Computed values

| formula | space group | system | method | remark | separation between tungsten and its 6th closest neighboring oxygen atom [Å] | W–O stretching force constant for the 6th nearest O atom [eV/Å²] |
|---|---|---|---|---|---|---|
| rhombohedral ZnInGaO4 | R3m, No. 160 | W incorporated on the In sublattice, ordered structure, +3 charge state | PBEsol | its small supercell probably lowers the symmetry | 2.01 | 3.8 |